Simulation summary

Formula & Symmetry & Functional & Remark & Heat of formation [eV atom⁻¹] & observed \\
\hline
NaPSe$_{2}$ & No. 160 & r²SCAN & - & -0.40 & - \\
Al$_{2}$NiPd$_{3}$La$_{2}$ & No. 156 & r²SCAN & - & -0.79 & - \\
zinc(II) sulfide & No. 180 & HSE06 & doubtful: it includes the strain energy of another functional's geometry & -0.78 & ZnS (zinc blende, F-43m): formation enthalpy = -203 kJ/mol (298 K) \\
Ni$_{2}$Co$_{4}$Li$_{3}$Ge$_{3}$ & No. 44 & PET-OMat-S (machine-learned potential) & - & -0.28 & - \\
CuTlSe & No. 129 & MS2 & doubtful: it includes the strain energy of another functional's geometry & -0.16 & formation enthalpy = -81.37 kJ/mol (298 K, EMF) \\
Ta$_{2}$AlLaO$_{8}$ & No. 65 & r²SCAN & - & -3.17 & - \\
KLu2FeS6 & R-3 & PBEsol & - & -1.12 & - \\
ZnAgCuSiSe$_{4}$ & No. 82 & optB88-vdW & doubtful: it includes the strain energy of another functional's geometry & -0.35 & - \\
CdAg$_{2}$SiSe$_{4}$ & No. 121 & PBEsol & - & -0.32 & - \\
Zn$_{2}$LuSbSO$_{5}$ & No. 1 & MACE-MPA-0+D3(BJ) (machine-learned potential) & - & -1.96 & - \\
AgScBaS$_{2}$Se & No. 63 & rMS-RPBEl & - & -1.46 & - \\
VW$_{3}$ & No. 63 & HSE06 & doubtful: it includes the strain energy of another functional's geometry & -0.08 & - \\
GaHgPdBa & No. 160 & PET-MAD-S 1.6 (machine-learned potential) & - & -0.57 & - \\
LaBa$_{2}$SbO$_{6}$ & No. 148 & PBEsol & - & -2.69 & - \\
GaBP$_{2}$ & No. 115 & LDA & - & -0.19 & - \\
AlInTe$_{3}$ & No. 9 & r2SCAN+SOC & - & -0.50 & - \\